Computed values

With band alignment in G0W0 (on r2SCAN's bands), we obtain for the (1 1 0) surface plane of O6Si2Ti in C2/c, no. 15 an ionization energy (G0W0) of 9.46 eV.